Simulation summary

1. tin carbide [#156]: DFT-PBE formation energy from the elements 0.79 eV per atom